Simulation summary

Cu-substituted ZnTe (F-43m, 3.12% Cu occupancy on the Zn site, 5.6×10²⁰ cm⁻³) (periodic dopant array, charge state q = 0, cell fixed to the undoped r2SCAN+rVV10 lattice, no SOC) was studied in TASK on r2SCAN geometries (remark: the same calculation in HSE06 missed its lab check), where its Burstein–Moss shift of the undoped host at the same hole concentration in the rigid-band approximation equals 0.281 eV, its rigid-band optical mass of the undoped host at the same hole density equals 0.518 m_0 and its unscreened plasma energy of the undoped host in the rigid-band approximation at the same hole concentration equals 1.22 eV.